Simulation summary

DFT-HSE06 predicts that Mg2CdHgSe4 (space group I-42m) has a calculated band gap of 1.96 eV.
DD-r2SCANH predicts that AuS2Cl (space group C2221) has a calculated smallest direct gap of 2.047 eV and a median energy of the optical transitions of 3.581 eV.